Crystal; System; Method; Remark; Result
bilayer with InSe on top of ZrNCl; -; r2SCAN+rVV10 with HSE06 band edges; this method failed a lab check: barrier for holes; VBO (bottom layer − the top layer) -0.951 eV
cubic TiRu (110)/cubic K3OI (110) stack; -; r2SCAN+rVV10; -; "closest atomic contact across the interface 3.22 Å; interface dipole (ID) 3.09 eV"
hexagonal Zr (10-11)/orthorhombic BaCl2 (101) stack; -; r2SCAN+rVV10; this method failed a lab check: work of separation; separation work 0.75 J/m2
P42/mnm TiO2(100) on Fm-3m KH(100); -; r2SCAN+rVV10 with HSE06 band edges; -; "VBO (film − the substrate) -2.48 eV; CBO (film − the substrate) -3.61 eV"
P-6m2 InSe(0001) on Pnma SrCaSn(100); -; r2SCAN+rVV10; -; "separation work 0.53 J/m2; closest atomic contact across the interface 3.08 Å; interface dipole (ID) 1.98 eV"
IrGa on AlGaAs2(001); -; r2SCAN with HSE06 band edges; this method failed its lab check; "Schottky barrier height for electrons 0.84 eV; Schottky barrier height for holes 0.90 eV"
monoclinic Ni3Sn4 (100)/tetragonal Fe2B (101) stack; -; r2SCAN+rVV10; -; "separation work 3.43 J/m2; closest atomic contact across the interface 1.94 Å; work function difference (film minus the substrate) 0.04 eV"
C_Ge substitutional impurity at the TiGe2(010)∥Ge(001) interface; 1.24×10¹⁴ per cm²; DFT (r2SCAN); "another sort of site lies lower; the contact is strongly strained; an idealized interface; this method failed its lab check"; "energy of segregation from the germanium interior to the interface -1.73 eV; segregation energy from bulk TiGe2 -2.60 eV; partition energy in TiGe2 relative to Ge 0.87 eV"
CuAu(101) on WO3(001) (monoclinic tungsten trioxide structure); -; r2SCAN+rVV10; this method failed a lab check: a work of adhesion's change between two substrates; "ideal work of separation (W_sep) 0.66 J/m2; interfacial work of adhesion (bounded above by 2γ of the metal) 0.66 J/m2; angle of contact 122 deg"
cubic Ra (100)/rhombohedral Ga2O3 (01-12) stack; -; r2SCAN+rVV10; this method failed a lab check: work of separation; separation work 1.88 J/m2
4H-SiC/a-Al0.5Pr0.5O1.29N0.14 interface; -; r2SCAN with hybrid band edges; "a learned potential made the glass; 4f levels left out"; hole barrier height 1.218 eV
Ti on BeTe(110); -; r2SCAN with HSE06 band edges; "this method failed a lab check: a barrier's change between two contacts on one III–V crystal; this method failed a lab check: a barrier's change between two nitrides or other such compounds on Si or Ge"; "Schottky barrier height for electrons 1.36 eV; Schottky barrier height for holes 1.05 eV"